Computed values

According to r2SCAN, the (101̄0) face of Hf₃O (space group R3̄c) has a work function of 3.20 eV.

At the r2SCAN+rVV10 level, the (20-1) surface of HfTiMnNiSi2 (space group P21/m) shows a work function of 3.52 eV.

According to r2SCAN, the (213̄0) face of Ni₂VGe (space group P6₃/mmc) has a work function of 4.59 eV.

At the r2SCAN level, the (011) face of MnGa (space group Pmma) shows a work function of 4.46 eV.

At the r2SCAN level, the (111) face of LuNi₃H (space group Pm3̄m) (spin polarization neglected) shows a work function of 4.06 eV.

According to r2SCAN, the (111) face of Co₂CuGa₄ (space group P4/mmm) has a work function of 4.39 eV.

At the r2SCAN level, the (010) surface of Mg2Pd2H (space group Cmce) shows a work function of 4.03 eV.

According to r2SCAN, the (102) surface of Ni2Pd4CuAg (space group P4/mmm) has a work function of 4.57 eV.

According to r2SCAN, the (0001) face of NbMn₂C₂ (space group R3̄m) has a work function of 4.28 eV.

According to PBEsol, the (061) face of Fe₂AlB₂ MAB phase has a work function of 4.74 eV.

According to PBEsol, the (101̄1) face of Li₂GaGe (space group P3̄m1) has a work function of 3.06 eV.

According to r2SCAN+rVV10, the (011) face of InSn₂Sb (space group Pmmn) has a work function of 4.43 eV.